formula & case & theory & remark & thermodynamic threshold (T = 0 K) [eV] \\
\hline
the gas-phase ion-pair formation e⁻ + ZnMe2(py) → ZnMe(py)⁺ + CH3⁻ + e⁻ & py: pyridine & PBE0-D3(BJ)//ωB97X-D3(BJ) & not checked against measurements & 7.70 \\
dissociative ionization of gaseous SiN by electron impact to give Si + N⁺ + 2 e⁻ & parent molecule: silicon mononitride & CCSD(T)//ωB97X-D3(BJ) & not checked against measurements & 18.82 \\
gas-phase dissociative ionization e⁻ + TaCl4(dmae) → TaCl3(dmae) + Cl⁺ + 2 e⁻ & dmae: 2-dimethylaminoethoxo & ωB97M-V//ωB97X-D3(BJ) & not checked against measurements & 16.80 \\
dissociative ionization of gas-phase SiHClBrI by electron impact to give SiClBrI⁺ + H + 2e⁻ & - & CCSD(T)//ωB97X-D3(BJ) & not checked against measurements & 11.24 \\
gas-phase ion-pair formation e⁻ + TiCl3(OtBu) → TiCl3⁻ + OtBu⁺ (rearranged) + e⁻ & - & B2GP-PLYP-D3(BJ)//ωB97X-D3(BJ) & not checked against measurements & 8.36 \\
gas-phase dissociative ionization e⁻ + AlMeBr → AlBr⁺ + CH3 + 2 e⁻ & - & PBE0-D3(BJ)//ωB97X-D3(BJ) & not checked against measurements & 10.52 \\
gas-phase dissociative ionization e⁻ + SiEt2 → SiEt⁺ + C2H5 + 2 e⁻ & - & ωB97M-V//ωB97X-D3(BJ) & not checked against measurements & 9.60 \\
gas-phase dissociative ionization e⁻ + InMe2(OSiH3) → InMe2 + SiH3O⁺ (rearranged) + 2 e⁻ & - & r²SCAN-D4//ωB97X-D3(BJ) & not checked against measurements & 10.48 \\
the gas-phase dissociative electron attachment e⁻ + Fe(PF3)2 → Fe(PF3)⁻ + PF3 & - & ωB97M-V//ωB97X-D3(BJ) & not checked against measurements & -0.02 \\
Ti(NH2)⁻ formation by electron attachment to gas-phase TiF(NH2) with loss of a neutral fluorine atom & - & B2GP-PLYP-D3(BJ)//ωB97X-D3(BJ) & not checked against measurements & 5.84 \\
gas-phase DEA pathway of AuCl(N2) with AuCl⁻ as the ionic fragment and N2 as the neutral fragment & - & ωB97M-V//ωB97X-D3(BJ) & not checked against measurements & -0.92 \\
MoO(OH)⁻ formation by electron attachment to gas-phase MoO2(OH) with loss of a neutral oxygen atom & - & CCSD(T)//ωB97X-D3(BJ) & not checked against measurements; some of this molecule's thresholds have a large triples correction & 5.32 \\
electron-impact dissociative attachment of RuO(OH)2 gas forming Ru(OH)2 and O⁻ & - & B2GP-PLYP-D3(BJ)//ωB97X-D3(BJ) & not checked against measurements; a ground state's spin is unsure & 3.53 \\
formation of the OsI3⁺/I⁻ ion pair in electron collisions with free OsI4 molecules & - & CCSD(T)//ωB97X-D3(BJ) & not checked against measurements & 7.03 \\
gas-phase ion-pair formation e⁻ + SnMe(NMe2) → SnMe⁺ + NMe2⁻ + e⁻ & - & r²SCAN-D4//ωB97X-D3(BJ) & not checked against measurements & 9.04 \\
reaction Al(CF3)3(g) + e⁻ → Al(CF3)2(g) + CF3⁺(g) + 2e⁻ & - & r²SCAN-D4//ωB97X-D3(BJ) & not checked against measurements & 12.02 \\